Ni3Fe (Pmmn) / DFT (PBE) / total magnetic moment per atom: 1.14 μ_B/atom; vs measured: Ni3Fe (Cu3Au type, Pm-3m): saturation moment per atom 1.2 μB (ordered, approximate)